Hf2ZrS6, sheet / GGA-PBEsol / hole mass (harmonic mean over directions): 0.241 m_e
monoclinic ordered Hf0.5Ti0.5Br4 [P2, no. 3] / r²SCAN (remark: doubtful) / hole mass (harmonic mean over directions): 1.295 m_e
monoclinic NbSe2Br2 [C2/m, no. 12], under biaxial strain of +3.6% in the (001) plane / r2SCAN+D3(BJ)-ATM (remark: doubtful) / hole mass (harmonic mean over directions): 1.554 m_e
β-Si3N4 [P63/m], +2% biaxial strain in the (0001) plane / PBE+D3(BJ) (remark: doubtful) / hole mass (harmonic mean over directions): 1.155 m_e
rhombohedral Mg2TiSiO6 [R3, no. 146], +1.6% (10-10) biaxial strain, out-of-plane dimension fixed / r²SCAN / hole mass (harmonic mean over directions): 1.619 m_e / energy relative to the unstrained cell: 5.953 meV/atom / mean in-plane stress, positive in tension: 6.626 GPa
perovskite KMgF3 [Pm-3m, no. 221] / GGA-PBE (remark: doubtful) / hole mass (harmonic mean over directions): 2.622 m_e
monoclinic ScAlO3 [C2/m, no. 12] / DFT-LDA (remark: doubtful) / hole mass (harmonic mean over directions): 2.123 m_e
cubic Ba2AlNbO6 [Fm-3m, no. 225] / GGA-PBEsol (remark: doubtful) / hole mass (harmonic mean over directions): 1.196 m_e
rhombohedral LaSb5O12 [R-3m, no. 166] / GGA-PBEsol (remark: doubtful) / hole mass (harmonic mean over directions): 1.640 m_e
trigonal Al3PAsSb [P3m1, no. 156], 6 GPa / GGA-PBE (remark: doubtful: the gap is so narrow that the bands may be inverted) / hole mass (harmonic mean over directions): 0.260 m_e
trigonal TiSn2S3Se3 [P3m1, no. 156], under biaxial strain of +0.8% in the (0001) plane / r2SCAN+rVV10 / hole mass (harmonic mean over directions): 0.735 m_e
orthorhombic ordered Cd0.8Zn0.2Te [Imm2, no. 44], -4.5% (001) biaxial strain, out-of-plane dimension fixed / GGA-PBE / hole mass (harmonic mean over directions): 0.171 m_e / energy relative to the unstrained cell: 38.77 meV/atom / mean in-plane stress, positive in tension: -4.391 GPa